DFT results

* Nb6WAl [Pm-3], Ga substituting for Al, 1 in 4: r2SCAN+SOC D(E) averaged from about 0.4 eV below to about 0.4 eV above E<sub>F</sub> 0.796 states/eV per atom
* L12 PtNi<sub>3</sub> [Pm-3m, no. 221]: v2-sregTM D(E) averaged from about 0.4 eV below to about 0.4 eV above E<sub>F</sub> 1.274 states/eV per atom, spin polarisation near the Fermi level -61.74 %, max. atomic spin moment m<sub>s</sub> 0.775 μ_B
* PdAuSnSb, (11-20) film, about 8 Å thick, with Si for the outermost Sn: HSE06 hybrid DFT workfunction 4.66 eV
* NbInS2 [P-6m2], (11-20) surface, 6.6 Å film: HSE06 hybrid DFT D(E) averaged from about 0.2 eV below to about 0.2 eV above E<sub>F</sub> 0.264 states/eV per atom